With r2SCAN+rVV10, we obtain for Lu₃InS₆ [Cmc2₁, No. 36] a calculated band gap of 2.3 eV.
Calculations on chalcopyrite LiInTe₂ with perturbation theory (r2SCAN) yield an electronic permittivity, as AMSET was given it of 6.4.
Calculations on Ti₃VC₃N [R3m, No. 160] with DFT-r2SCAN yield a density of 5.27 g/cm³, an energy above competing phases of 23 meV/atom, a cohesive energy of 6.92 eV/atom and a states at Fermi level of 0.31 per eV per atom.
With Meep, on r2SCAN with the gap of VASP's r2SCAN, we obtain for LuCu₂O₄ [I4₁/a, No. 88] (gap: own, wavelength: 248, period: 100, width: 30, height: 150) a wire-grid extinction ratio at 248 nm of 9.5 dB and a wire-grid transmittance at 248 nm of 58 %.
Calculations on the (1 1 2) surface plane of Ca₂Zn₇Ga [P4̄m2, No. 115] with DFT-r2SCAN yield a work function of 3.8 eV.
With DFT-r2SCAN, we obtain for SrMg₂Pd [Cmcm, No. 63] a resistivity at 300 K of a square wire 8 nm wide in r2SCAN, with any correction for spin-orbit coupling of 20.3 μΩ cm, a Drude lifetime of the electrons at 300 K of 14.2 fs, a phonon-limited resistivity at 77 K by Ziman's formula in r2SCAN, with any correction for spin-orbit coupling of 2.94 μΩ cm, a plasma energy in r2SCAN of 4.53 eV, a rise of the phonon-limited resistivity with temperature at 300 K in r2SCAN, with any correction for spin-orbit coupling of 0.357 % per K and a ratio of the highest to the lowest resistivity by direction in r2SCAN, with any correction for spin-orbit coupling of 2.29.
Calculations on Ge₃P₄ [P4̄3m, No. 215] with r2SCANh yield an electronic permittivity of 12.48, a lowest optical vibration at Γ of 109 cm⁻¹ and a highest vibration at Γ, with the longitudinal shift of 397 cm⁻¹.
Calculations on CrUO₄ [Pbcn, No. 60] with Boltzmann equation in r2SCAN yield a share of the lattice thermal conductivity that is tunnelling between modes at 300 K by the Boltzmann equation in r2SCAN of 2.64 % and a mean width of the phonons, as a share of their frequency, at 300 K by the Boltzmann equation in r2SCAN of 0.95 %.
With r2SCAN+U, we obtain for FeVSbO₆ [P4₂nm, No. 102] (remark: without LO-TO splitting) a highest zone-center phonon of 785 cm-1.
Calculations on the (1 0 1) surface plane of Mn₃Al₂B₂ [P2/m, No. 10] with DFT-r2SCAN yield a work function of 4.9 eV.
With DFT-r2SCAN, we obtain for the (1 0 2) surface plane of Ga₄SnSb₂Se [I4̄, No. 82] a surface energy of 0.5 J/m2.
With DFT-r2SCAN, we obtain for Mg₅CdS₆ [C2/m, No. 12] a shear modulus of 53 GPa and a Young's modulus of 130 GPa.
Calculations on Sc5Rh [C2/m] (gap: HSE06) with PBEsol, with independent particles yield a thickness for an optical density of 3 at 193 nm of 58 nm, a film's refractive index n at 193 nm of 1.00 and a film's extinction coefficient k at 193 nm of 1.94.
Calculations on Tl2HfTe3 [P21/m] with DFT-HSE06 yield a calculated least direct gap of 0.59 eV and a calculated band gap with spin-orbit coupling of 0.38 eV.
With DFT-r2SCAN, we obtain for AgCd2GaS4 [Pmn21] a density of 4.69 g/cm³, an energy above competing phases of -1 meV/atom and a cohesive energy of 3.18 eV/atom. When AgCd2GaS4 (Pmn21) is measured, the density is 4.7557 g/cm³ (orthorhombic, X-ray density).
Calculations on Heusler Pd2MnSb [Fm-3m] with r2SCAN, from the optical spectrum yield a plasma energy of the free electrons of 5.24 eV.